* LiAgCl₂ in R3̄m, under uniaxial strain of +1.6% in the [11̄00] direction, other dimensions fixed: optB88-vdW energy relative to the unstrained structure 0.743 meV atom⁻¹, stress along the uniaxial loading direction (positive for tension) 0.758 GPa
* Mg₇SiN₆ in Ibam, (001)-plane biaxial strain: -1.6%: PBE energy relative to the unstrained structure 4.685 meV atom⁻¹, avg. in-plane stress (+ = tension) -4.012 GPa